According to r²SCAN+rVV10, the band of the Si-N stretch of NH2 bonded to Si (the lower in wavenumber of 2 such; one mode per cell) at the reacting site after the step N-H* + HfCl4 → N-HfCl3* + HCl on amorphous Si3N4 with 4.3 NH2 and 4.3 NH per nm² (1.2 nm² cell) (remark: one small patch, and a learned potential made the glass; the product may have lower forms) has a mean length of the bonds involved in the stretch of 1.729 Å, a longitudinal interatomic force constant (Cartesian IFC) of the bond of 19.8 eV/Å² and a band composition (share of the assigned motion) of 73 %.